Calculated properties

| Crystal | Symmetry | Functional | V/N [Å³/atom] |
|---|---|---|---|
| Ti9W2O24 | C222 | r2SCAN+U | 12.0 |